First-principles data

WMoSi4 (C2/m) by DFT (PBEsol) → minimum interatomic distance 2.588 Å
monoclinic dicopper tin trisulfide by DFT (PBEsol) → minimum interatomic distance 2.271 Å
Fe4Ni (C2/m) by DFT (PBEsol) → minimum interatomic distance 2.411 Å
lead sulfite (P21/m) by r2SCAN meta-GGA → minimum interatomic distance 1.532 Å
NiAl5 (P2/m) by r2SCAN meta-GGA → minimum interatomic distance 2.584 Å
GaAl4As5 (Cm) by r2SCAN meta-GGA → minimum interatomic distance 2.455 Å
YAl4N5 (C2/m) by DFT (PBEsol) → minimum interatomic distance 1.975 Å
lanthanum tantalate (P2/c) by r2SCAN meta-GGA → minimum interatomic distance 1.868 Å